Relaxed structures from a DFT study of the etch step (*N)2SiF2 + HCl(g) + H2O(g) → (*N)SiClF2 + *NH + H2O(g) (HCl breaking the Si-N back bond, with H2O as the proton's relay; once the site has reacted with 1 HF; the site also has a dative bond to *NH2) on β-Si3N4(0001) with 6.0 NH2 and 6.0 NH per nm²

They can include metastable forms, forms that only their symmetry keeps from distorting, and reference structures, such as a clean host or a free molecule. Many lattices were held, and may come from another functional. Learned potentials proposed many of the starting structures, and made any amorphous part.

A slab (1 Cl, 2 F, 45 H, 68 N and 45 Si atoms), relaxed in r2SCAN+rVV10 with the first 60 atoms held:
161
Lattice="13.1581 0 0 -6.5791 11.3953 0 0 0 25" pbc="T T F"
H 10.907 0.976 6
H 6.859 1.361 6
H 1.971 1.461 6
H 4.328 4.775 6
H 0.28 5.159 6
H 8.55 5.26 6
H -2.251 8.573 6
H 6.859 8.958 6
H 1.971 9.058 6
H 4.546 1.866 6.36
H -0.657 2.727 6.36
H 9.268 3.005 6.359
H -2.033 5.664 6.36
H 5.922 6.525 6.36
H 2.69 6.803 6.359
H 4.546 9.463 6.36
H -0.657 10.323 6.36
H -3.89 10.602 6.359
N 8.772 0 7.197
Si 10.487 0.212 7.197
Si 7.731 1.378 7.197
Si 1.52 2.207 7.197
N -0.203 2.392 7.197
N 4.609 2.426 7.197
N 8.752 2.779 7.197
N 2.193 3.798 7.197
Si 3.908 4.011 7.197
Si 1.152 5.177 7.197
Si 8.099 6.006 7.197
N -1.97 6.225 7.197
N 6.376 6.19 7.197
N 2.173 6.577 7.197
N -4.386 7.597 7.197
Si -2.672 7.809 7.197
Si 7.731 8.975 7.197
Si 1.52 9.804 7.197
N -0.203 9.989 7.197
N 4.609 10.023 7.197
N -4.406 10.375 7.197
N 4.386 0 8.649
N 10.985 1.02 8.649
N 1.97 1.372 8.649
N 6.782 1.406 8.649
Si 5.059 1.591 8.649
Si -1.152 2.42 8.649
Si 9.251 3.586 8.649
N -2.193 3.798 8.649
N 4.406 4.818 8.649
N 0.203 5.205 8.649
N 8.549 5.171 8.649
Si -1.52 5.39 8.649
Si 5.427 6.218 8.649
Si 2.672 7.384 8.649
N 4.386 7.597 8.649
N -2.173 8.617 8.649
N 1.97 8.969 8.649
N 6.782 9.003 8.649
Si 5.059 9.188 8.649
Si -1.152 10.017 8.649
Si -3.908 11.183 8.649
N 8.789 0.008 10.148
Si 10.514 0.208 10.119
Si 7.738 1.389 10.104
Si 1.511 2.205 10.095
N -0.217 2.406 10.118
N 4.633 2.425 10.089
N 8.764 2.787 10.096
Si 3.911 3.999 10.112
Si 1.156 5.187 10.111
Si 8.072 5.999 10.103
N -1.96 6.226 10.077
N 6.344 6.159 10.105
N 2.176 6.59 10.09
N 8.765 7.583 10.118
Si -2.675 7.805 10.098
Si 7.737 8.971 10.096
Si 1.515 9.809 10.103
N -0.208 9.988 10.09
N 4.626 10.015 10.098
N -4.386 10.358 10.085
N 2.189 3.795 10.157
N 2.008 1.324 11.457
Si 5.078 1.587 11.545
Si 9.237 3.614 11.546
Si -1.518 5.415 11.533
Si 2.684 7.403 11.539
N -2.18 8.608 11.544
N 6.799 8.994 11.546
Si 5.091 9.169 11.547
Si -3.876 11.157 11.536
N 11.043 1.004 11.604
N 6.801 1.429 11.562
Si -1.164 2.451 11.566
N -2.205 3.825 11.604
N 4.348 4.79 11.595
N 0.208 5.217 11.569
N 8.517 5.174 11.555
Si 5.396 6.177 11.572
N 4.396 7.59 11.63
N 1.962 8.973 11.553
Si -1.153 9.994 11.553
N -2.162 11.39 11.631
H 2.429 1.969 12.118
N 4.463 2.438 12.894
N 8.763 2.722 12.925
N 6.411 6.197 12.946
N -2.059 6.274 12.889
N 2.227 6.51 12.908
N -0.148 10.001 12.936
N 4.568 10.021 12.934
N -4.361 10.29 12.919
Si 10.473 0.181 13.037
Si 7.725 1.37 13.027
Si 8.109 6.014 13.017
Si -2.707 7.847 13.026
Si 7.726 8.969 13.016
Si 1.543 9.796 13.021
Si 3.815 4.012 13.079
Si 1.114 5.242 13.056
N 8.753 7.6 13.148
N 8.769 0.001 13.177
N -0.377 2.673 13.194
N 2.07 3.807 13.386
H -0.703 3.609 13.472
H -2.362 5.65 13.633
H 2.965 6.476 13.613
H 6.075 6.878 13.629
H 4.154 9.379 13.612
H -0.504 10.663 13.625
H 4.226 1.818 13.666
H 9.279 3.009 13.748
H -1.016 2.074 13.781
H -4.254 10.833 13.768
F 1.06 0.949 14.151
Si 1.252 2.547 14.268
N 6.731 1.332 14.426
N 4.332 4.921 14.443
N 8.654 5.186 14.441
N 0.075 5.405 14.407
N 6.747 8.913 14.43
N 2.115 8.967 14.42
N 11.056 0.926 14.496
H 5.319 5.136 14.498
H -0.545 6.2 14.457
N -2.165 8.492 14.521
H -1.199 8.796 14.533
H 6.04 2.047 14.606
H 1.805 8.017 14.575
H 6.068 9.644 14.58
H 8.103 4.398 14.755
H -2.737 9.209 14.948
H 11.834 0.483 14.969
H 10.387 1.261 15.173
H 8.837 5.811 15.217
H 7.123 0.965 15.281
H 3.983 4.544 15.317
H 0.395 5.101 15.313
H 7.243 8.684 15.282
H 2.096 9.503 15.277
Cl 3.012 2.067 15.629
F 0.398 2.983 15.562

A slab (1 Cl, 2 F, 45 H, 68 N and 45 Si atoms), relaxed in r2SCAN+rVV10 with the first 60 atoms held:
161
Lattice="13.1581 0 0 -6.5791 11.3953 0 0 0 25" pbc="T T F"
H 10.907 0.976 6
H 6.859 1.361 6
H 1.971 1.461 6
H 4.328 4.775 6
H 0.28 5.159 6
H 8.55 5.26 6
H -2.251 8.573 6
H 6.859 8.958 6
H 1.971 9.058 6
H 4.546 1.866 6.36
H -0.657 2.727 6.36
H 9.269 3.005 6.359
H -2.033 5.664 6.36
H 5.922 6.525 6.36
H 2.689 6.803 6.359
H 4.546 9.463 6.36
H -0.657 10.323 6.36
H -3.89 10.602 6.359
N 8.772 0 7.197
Si 10.487 0.212 7.197
Si 7.731 1.379 7.197
Si 1.52 2.207 7.197
N -0.203 2.392 7.197
N 4.609 2.426 7.197
N 8.752 2.779 7.197
N 2.193 3.798 7.197
Si 3.908 4.011 7.197
Si 1.152 5.177 7.197
Si 8.099 6.006 7.197
N -1.97 6.225 7.197
N 6.376 6.191 7.197
N 2.173 6.577 7.197
N -4.386 7.597 7.197
Si -2.672 7.809 7.197
Si 7.731 8.975 7.197
Si 1.52 9.804 7.197
N -0.203 9.989 7.197
N 4.609 10.023 7.197
N -4.406 10.375 7.197
N 4.386 0 8.649
N 10.985 1.02 8.649
N 1.97 1.372 8.649
N 6.783 1.406 8.649
Si 5.059 1.591 8.649
Si -1.152 2.42 8.649
Si 9.251 3.586 8.649
N -2.193 3.799 8.649
N 4.406 4.818 8.649
N 0.203 5.205 8.649
N 8.549 5.171 8.649
Si -1.52 5.389 8.649
Si 5.427 6.218 8.649
Si 2.672 7.384 8.649
N 4.386 7.597 8.649
N -2.173 8.617 8.649
N 1.97 8.969 8.649
N 6.782 9.003 8.649
Si 5.059 9.188 8.649
Si -1.152 10.017 8.649
Si -3.908 11.183 8.649
N 8.77 0.005 10.122
Si 10.49 0.197 10.099
Si 7.737 1.395 10.102
Si 1.509 2.214 10.093
N -0.217 2.399 10.091
N 4.635 2.417 10.096
N 8.761 2.796 10.097
Si 3.928 3.997 10.121
Si 1.168 5.188 10.091
Si 8.083 6.005 10.1
N -1.95 6.212 10.099
N 6.355 6.18 10.096
N 2.178 6.597 10.1
N -4.384 7.592 10.128
Si -2.663 7.797 10.104
Si 7.74 8.982 10.102
Si 1.508 9.813 10.097
N -0.214 9.985 10.091
N 4.62 10.009 10.096
N -4.389 10.373 10.091
N 2.203 3.804 10.168
N 2.019 1.346 11.458
Si -1.168 2.404 11.542
N 0.225 5.191 11.545
N 10.975 1.004 11.552
N 6.795 1.426 11.557
Si 5.073 1.567 11.551
Si 9.248 3.606 11.556
N 4.405 4.795 11.595
N 8.552 5.184 11.55
Si -1.502 5.385 11.56
Si 5.415 6.209 11.562
Si 2.66 7.424 11.556
N -2.154 8.592 11.555
N 1.963 8.995 11.553
N 6.806 9.021 11.559
Si 5.087 9.185 11.559
Si -1.145 9.991 11.558
Si -3.891 11.176 11.55
N -2.173 11.371 11.65
N -2.189 3.8 11.66
N 4.381 7.598 11.656
H 2.27 1.974 12.218
N -0.184 2.43 12.934
N 4.504 2.413 12.917
N 8.747 2.733 12.938
N 6.464 6.267 12.9
N -0.143 9.998 12.941
N 4.582 10.059 12.938
Si 10.475 0.223 13.019
Si 7.717 1.369 13.022
H 0.478 1.666 13.015
Si 1.177 5.158 12.967
Si 8.146 6.038 13.003
N -1.978 6.254 12.953
N 2.116 6.579 12.952
Si -2.648 7.835 13.033
Si 7.739 8.982 13.03
Si 1.549 9.813 13.026
N -4.427 10.375 12.962
Si 3.988 4.027 13.108
N 8.771 0.013 13.177
N -4.353 7.622 13.175
N 2.289 3.957 13.502
H 9.487 2.726 13.639
H -2.431 5.642 13.634
H 2.886 6.517 13.62
H 6.104 6.904 13.611
H 4.192 9.428 13.638
H -0.504 10.658 13.63
H 4.177 1.798 13.656
H -3.718 10.387 13.694
H -0.756 2.46 13.767
N 6.715 1.303 14.424
H -0.659 4.487 14.37
N 4.648 4.884 14.434
N 8.692 5.196 14.414
N -2.214 8.731 14.439
N 6.738 8.872 14.434
N 2.135 9.01 14.436
N 10.909 1.073 14.475
H 8.348 4.254 14.55
N 0.251 4.922 14.484
H 5.64 5.067 14.451
H 6.06 2.052 14.601
H 1.839 8.066 14.635
H -1.236 8.91 14.613
H 6.096 9.634 14.599
H 11.85 0.992 14.84
Si 1.708 3.627 15.105
H 0.119 5.753 15.052
H 10.256 0.901 15.229
H 7.169 1.004 15.276
H 8.622 5.734 15.269
H -2.698 8.457 15.283
H 7.243 8.644 15.281
H 2.167 9.572 15.275
H 4.277 4.695 15.355
F 2.907 2.576 15.507
F 0.533 2.624 15.576
Cl 2.145 4.979 16.667

A slab (1 Cl, 2 F, 45 H, 68 N and 45 Si atoms), relaxed in r2SCAN+rVV10 with the first 60 atoms held:
161
Lattice="13.1581 0 0 -6.5791 11.3953 0 0 0 25" pbc="T T F"
H 10.907 0.976 6
H 6.859 1.361 6
H 1.971 1.461 6
H 4.328 4.775 6
H 0.28 5.159 6
H 8.55 5.26 6
H -2.251 8.573 6
H 6.859 8.958 6
H 1.971 9.058 6
H 4.546 1.866 6.36
H -0.657 2.727 6.36
H 9.269 3.005 6.359
H -2.033 5.664 6.36
H 5.922 6.525 6.36
H 2.689 6.803 6.359
H 4.546 9.463 6.36
H -0.657 10.323 6.36
H -3.89 10.602 6.359
N 8.772 0 7.197
Si 10.487 0.212 7.197
Si 7.731 1.379 7.197
Si 1.52 2.207 7.197
N -0.203 2.392 7.197
N 4.609 2.426 7.197
N 8.752 2.779 7.197
N 2.193 3.798 7.197
Si 3.908 4.011 7.197
Si 1.152 5.177 7.197
Si 8.099 6.006 7.197
N -1.97 6.225 7.197
N 6.376 6.191 7.197
N 2.173 6.577 7.197
N -4.386 7.597 7.197
Si -2.672 7.809 7.197
Si 7.731 8.975 7.197
Si 1.52 9.804 7.197
N -0.203 9.989 7.197
N 4.609 10.023 7.197
N -4.406 10.375 7.197
N 4.386 0 8.649
N 10.985 1.02 8.649
N 1.97 1.372 8.649
N 6.783 1.406 8.649
Si 5.059 1.591 8.649
Si -1.152 2.42 8.649
Si 9.251 3.586 8.649
N -2.193 3.799 8.649
N 4.406 4.818 8.649
N 0.203 5.205 8.649
N 8.549 5.171 8.649
Si -1.52 5.389 8.649
Si 5.427 6.218 8.649
Si 2.672 7.384 8.649
N 4.386 7.597 8.649
N -2.173 8.617 8.649
N 1.97 8.969 8.649
N 6.782 9.003 8.649
Si 5.059 9.188 8.649
Si -1.152 10.017 8.649
Si -3.908 11.183 8.649
N 8.771 0.005 10.125
Si 10.491 0.201 10.099
Si 7.739 1.395 10.1
Si 1.499 2.212 10.095
N -0.224 2.402 10.09
N 4.631 2.422 10.087
N 8.76 2.798 10.097
Si 3.916 3.999 10.116
Si 1.157 5.19 10.122
Si 8.083 6.003 10.101
N -1.936 6.214 10.101
N 6.356 6.181 10.094
N 2.179 6.593 10.095
N 8.775 7.588 10.131
Si -2.66 7.794 10.103
Si 7.743 8.982 10.1
Si 1.509 9.812 10.096
N -0.214 9.982 10.091
N 4.62 10.014 10.091
N -4.382 10.367 10.09
N 2.194 3.802 10.182
N 2.004 1.33 11.45
Si 5.072 1.568 11.531
Si 2.679 7.421 11.536
N 1.961 8.986 11.549
Si -3.892 11.174 11.549
N 10.985 1.003 11.551
N 6.794 1.421 11.552
Si -1.168 2.41 11.551
Si 9.249 3.608 11.557
N -2.189 3.804 11.646
N 4.396 4.806 11.588
N 0.243 5.21 11.61
N 8.533 5.181 11.556
Si -1.493 5.383 11.566
Si 5.414 6.219 11.554
N 4.394 7.613 11.636
N -2.163 8.597 11.556
N 6.807 9.036 11.559
Si 5.088 9.2 11.554
Si -1.148 9.992 11.556
N -2.173 11.374 11.648
H 2.19 1.944 12.236
N -0.185 2.446 12.924
N 4.498 2.431 12.88
N 8.75 2.731 12.937
N -2.063 6.246 12.927
N 6.44 6.271 12.91
N 2.209 6.538 12.915
N -0.147 10 12.939
N 4.569 10.065 12.934
Si 10.473 0.238 13.022
Si 7.716 1.37 13.018
Si 8.126 6.041 13.005
Si -2.683 7.84 13.023
Si 7.725 8.999 13.034
Si 1.547 9.81 13.016
N -4.423 10.38 12.97
Si 4.002 4.038 13.098
Si 1.151 5.212 13.103
N 8.767 0.007 13.181
H 0.383 1.652 13.175
N -4.385 7.631 13.183
H 9.508 2.676 13.62
N 2.304 3.971 13.64
H -2.535 5.615 13.579
H 2.916 6.627 13.638
H 6.102 6.94 13.602
H 4.187 9.429 13.633
H -0.502 10.669 13.622
H 4.291 1.812 13.655
H -0.5 2.983 13.717
H -3.704 10.375 13.692
H -0.724 5.882 14.298
N 6.705 1.316 14.418
H 5.73 4.907 14.419
N 8.666 5.198 14.412
N 0.09 5.294 14.447
N -2.22 8.721 14.43
N 6.714 8.897 14.435
N 2.103 8.974 14.428
N 10.869 1.121 14.453
H 8.389 4.233 14.526
N 4.757 4.643 14.512
H 6.105 2.106 14.622
H 1.695 8.066 14.609
H -1.238 8.91 14.572
H 6.086 9.676 14.591
H 11.824 1.34 14.691
H 4.282 5.302 15.113
Si 2.119 3.248 15.154
H 10.355 0.824 15.273
H 7.176 1.011 15.261
H 8.607 5.713 15.28
H -2.668 8.417 15.285
H 7.231 8.687 15.28
H 2.086 9.541 15.267
F 3.171 2.08 15.387
H 0.499 5.471 15.355
F 0.745 2.517 15.465
Cl 2.338 4.505 16.773

A slab (1 Cl, 2 F, 47 H, 68 N, 1 O and 45 Si atoms), relaxed in r2SCAN+rVV10 with the first 60 atoms held:
164
Lattice="13.1581 0 0 -6.5791 11.3953 0 0 0 25" pbc="T T F"
H 10.907 0.976 6
H 6.859 1.361 6
H 1.971 1.461 6
H 4.328 4.775 6
H 0.28 5.159 6
H 8.55 5.26 6
H -2.251 8.573 6
H 6.859 8.958 6
H 1.971 9.058 6
H 4.546 1.866 6.36
H -0.657 2.727 6.36
H 9.269 3.005 6.359
H -2.033 5.664 6.36
H 5.922 6.525 6.36
H 2.689 6.803 6.359
H 4.546 9.463 6.36
H -0.657 10.323 6.36
H -3.89 10.602 6.359
N 8.772 0 7.197
Si 10.487 0.212 7.197
Si 7.731 1.379 7.197
Si 1.52 2.207 7.197
N -0.203 2.392 7.197
N 4.609 2.426 7.197
N 8.752 2.779 7.197
N 2.193 3.798 7.197
Si 3.908 4.011 7.197
Si 1.152 5.177 7.197
Si 8.099 6.006 7.197
N -1.97 6.225 7.197
N 6.376 6.191 7.197
N 2.173 6.577 7.197
N -4.386 7.597 7.197
Si -2.672 7.809 7.197
Si 7.731 8.975 7.197
Si 1.52 9.804 7.197
N -0.203 9.989 7.197
N 4.609 10.023 7.197
N -4.406 10.375 7.197
N 4.386 0 8.649
N 10.985 1.02 8.649
N 1.97 1.372 8.649
N 6.783 1.406 8.649
Si 5.059 1.591 8.649
Si -1.152 2.42 8.649
Si 9.251 3.586 8.649
N -2.193 3.799 8.649
N 4.406 4.818 8.649
N 0.203 5.205 8.649
N 8.549 5.171 8.649
Si -1.52 5.389 8.649
Si 5.427 6.218 8.649
Si 2.672 7.384 8.649
N 4.386 7.597 8.649
N -2.173 8.617 8.649
N 1.97 8.969 8.649
N 6.782 9.003 8.649
Si 5.059 9.188 8.649
Si -1.152 10.017 8.649
Si -3.908 11.183 8.649
Si 10.491 0.194 10.095
Si 7.743 1.375 10.096
Si 1.515 2.192 10.14
N -0.215 2.399 10.085
N 4.627 2.418 10.097
N 8.767 2.781 10.095
N 2.196 3.787 10.119
Si 3.91 3.998 10.099
Si 1.164 5.171 10.096
Si 8.092 6.013 10.099
N -1.95 6.217 10.096
N 6.364 6.195 10.097
N 2.172 6.586 10.092
N -4.382 7.602 10.11
Si -2.66 7.802 10.105
Si 7.746 8.992 10.085
Si 1.498 9.8 10.101
N -0.224 9.994 10.098
N 4.618 10.009 10.093
N -4.406 10.403 10.108
N 2.2 11.385 10.116
N 6.814 1.375 11.545
Si -1.195 2.417 11.49
Si 9.241 3.608 11.545
N 4.378 4.828 11.541
N 8.548 5.182 11.547
Si 5.408 6.207 11.545
N 6.777 8.978 11.525
Si 5.063 9.174 11.546
N 10.998 0.994 11.559
N 1.906 1.387 11.621
Si 5.1 1.593 11.554
N -2.195 3.807 11.633
N 0.227 5.166 11.555
Si -1.491 5.395 11.556
Si 2.652 7.391 11.554
N -2.172 8.605 11.554
N 1.947 8.967 11.552
Si -1.179 10.015 11.563
Si -3.936 11.224 11.591
N 4.375 0.017 11.663
N 4.371 7.594 11.652
N -0.203 2.41 12.949
N 4.738 2.54 12.928
N 8.744 2.726 12.922
N 6.423 6.189 12.921
N -1.986 6.261 12.937
N 2.156 6.514 12.94
Si 7.752 8.905 12.932
N -0.167 9.995 12.942
N 4.577 10.028 12.949
N -4.477 10.309 12.941
Si 10.468 0.196 13.017
Si 7.727 1.355 13.019
Si 3.922 4.028 13.007
Si 1.171 5.124 13.016
Si 8.118 5.988 13.025
Si -2.666 7.833 13.033
Si 1.522 9.796 13.014
N 8.783 7.568 13.1
N 2.192 11.383 13.141
N 2.224 3.765 13.163
Si 1.628 2.143 13.26
H -0.386 3.291 13.47
H -0.722 1.749 13.595
H 2.886 6.536 13.65
H 4.074 9.407 13.589
H 4.453 1.912 13.673
H -2.35 5.636 13.655
H -3.819 10.373 13.715
H -0.544 10.6 13.669
H 9.165 3.089 13.768
H 5.897 6.293 13.78
F 2.786 1.183 13.95
N 11.125 0.966 14.42
N 0.146 4.977 14.388
H 5.875 8.431 14.387
N 2.12 8.982 14.417
N 6.8 1.293 14.467
N 4.339 4.905 14.455
N 8.622 5.213 14.48
N -2.303 8.707 14.451
N 6.768 8.908 14.456
H -0.502 5.712 14.628
H 1.751 8.061 14.614
H 6.19 2.054 14.72
H -1.342 8.869 14.71
H 8.084 4.419 14.802
H 5.275 4.765 14.816
H 6.599 9.869 14.805
H 10.605 1.683 14.906
F 1.019 2.145 14.892
H 11.621 0.388 15.092
H 0.525 4.498 15.194
H 3.681 4.73 15.206
H 8.714 5.888 15.246
H 7.353 8.444 15.245
H 7.265 0.9 15.273
H -2.892 8.485 15.257
H 2.137 9.548 15.256
H 0.737 0.616 15.744
O -6.31 11.203 16.029
H -5.703 10.702 16.591
Cl 8.46 7.902 16.676

A slab (1 Cl, 2 F, 47 H, 68 N, 1 O and 45 Si atoms), relaxed in r2SCAN+rVV10 with the first 60 atoms held:
164
Lattice="13.1581 0 0 -6.5791 11.3953 0 0 0 25" pbc="T T F"
H 10.907 0.976 6
H 6.859 1.361 6
H 1.971 1.461 6
H 4.328 4.775 6
H 0.28 5.159 6
H 8.55 5.26 6
H -2.251 8.573 6
H 6.859 8.958 6
H 1.971 9.058 6
H 4.546 1.866 6.36
H -0.657 2.727 6.36
H 9.269 3.005 6.359
H -2.033 5.664 6.36
H 5.922 6.525 6.36
H 2.689 6.803 6.359
H 4.546 9.463 6.36
H -0.657 10.323 6.36
H -3.89 10.602 6.359
N 8.772 0 7.197
Si 10.487 0.212 7.197
Si 7.731 1.379 7.197
Si 1.52 2.207 7.197
N -0.203 2.392 7.197
N 4.609 2.426 7.197
N 8.752 2.779 7.197
N 2.193 3.798 7.197
Si 3.908 4.011 7.197
Si 1.152 5.177 7.197
Si 8.099 6.006 7.197
N -1.97 6.225 7.197
N 6.376 6.191 7.197
N 2.173 6.577 7.197
N -4.386 7.597 7.197
Si -2.672 7.809 7.197
Si 7.731 8.975 7.197
Si 1.52 9.804 7.197
N -0.203 9.989 7.197
N 4.609 10.023 7.197
N -4.406 10.375 7.197
N 4.386 0 8.649
N 10.985 1.02 8.649
N 1.97 1.372 8.649
N 6.783 1.406 8.649
Si 5.059 1.591 8.649
Si -1.152 2.42 8.649
Si 9.251 3.586 8.649
N -2.193 3.799 8.649
N 4.406 4.818 8.649
N 0.203 5.205 8.649
N 8.549 5.171 8.649
Si -1.52 5.389 8.649
Si 5.427 6.218 8.649
Si 2.672 7.384 8.649
N 4.386 7.597 8.649
N -2.173 8.617 8.649
N 1.97 8.969 8.649
N 6.782 9.003 8.649
Si 5.059 9.188 8.649
Si -1.152 10.017 8.649
Si -3.908 11.183 8.649
Si 10.492 0.19 10.092
Si 7.742 1.374 10.095
Si 1.518 2.197 10.135
N -0.214 2.398 10.087
N 4.624 2.42 10.094
N 8.767 2.781 10.097
N 2.195 3.79 10.118
Si 3.91 4.001 10.096
Si 1.166 5.176 10.094
Si 8.087 6.013 10.1
N -1.952 6.22 10.093
N 6.363 6.191 10.091
N 2.172 6.588 10.092
N -4.384 7.6 10.121
Si -2.665 7.805 10.105
Si 7.74 8.99 10.101
Si 1.497 9.799 10.101
N -0.226 9.99 10.099
N 4.623 10.009 10.097
N -4.403 10.4 10.109
N 2.2 11.384 10.118
N 6.81 1.374 11.541
Si -1.196 2.418 11.488
Si 9.24 3.607 11.548
N 4.379 4.834 11.529
Si -1.493 5.394 11.546
Si 5.411 6.21 11.546
N 6.787 8.98 11.546
N 10.992 1 11.554
N 1.916 1.393 11.615
Si 5.098 1.604 11.554
N -2.193 3.808 11.631
N 0.224 5.167 11.552
N 8.54 5.18 11.553
Si 2.661 7.393 11.554
N 4.378 7.599 11.65
N -2.182 8.608 11.56
N 1.942 8.964 11.553
Si 5.077 9.176 11.556
Si -1.183 10.019 11.562
Si -3.929 11.223 11.582
N 4.378 0.025 11.661
N 4.736 2.561 12.922
N 8.752 2.72 12.923
N 6.412 6.183 12.93
N -1.997 6.262 12.921
N 2.16 6.524 12.94
N -0.174 10.011 12.946
N 4.57 10.043 12.947
N -4.471 10.315 12.93
Si 10.449 0.2 12.999
Si 7.72 1.363 13.016
N -0.198 2.405 12.953
Si 3.926 4.056 13.008
Si 1.172 5.139 13.008
Si 8.104 6.004 13.016
Si -2.687 7.824 13.035
Si 7.707 8.932 13.017
Si 1.518 9.795 13.011
N 2.178 11.385 13.136
Si 1.631 2.16 13.229
N 2.221 3.775 13.163
N 8.769 7.583 13.156
H -0.387 3.281 13.481
H -0.705 1.732 13.595
H 2.927 6.471 13.617
H 6.055 6.826 13.638
H 4.117 9.402 13.603
H -0.509 10.688 13.631
H 4.52 1.949 13.7
H -2.29 5.632 13.663
H 9.035 3.19 13.777
H -4.056 10.648 13.788
F 2.774 1.208 13.963
N 11.11 0.989 14.404
N 0.134 5.007 14.383
N 4.277 4.988 14.416
N 6.724 8.832 14.428
N 2.106 8.986 14.418
N 6.789 1.293 14.46
N 8.594 5.159 14.461
N -2.182 8.493 14.532
H -0.468 5.79 14.602
H 1.805 8.033 14.572
H -1.237 8.855 14.559
H 6.044 9.558 14.597
H 5.243 5.137 14.665
H 10.589 1.74 14.837
H 6.231 2.075 14.77
H 7.914 4.51 14.841
F 1.016 2.176 14.906
H -2.806 9.122 15.015
H 11.482 0.377 15.118
H 7.267 0.878 15.25
H 0.582 4.632 15.21
H 3.736 4.719 15.229
H 8.881 5.792 15.199
H 7.199 8.549 15.275
H 2.061 9.529 15.271
H 2.068 2.789 15.95
O 2.578 3.32 16.617
H 4.115 3.073 16.836
Cl 5.432 3.004 17.139
H 2.153 3.149 17.464
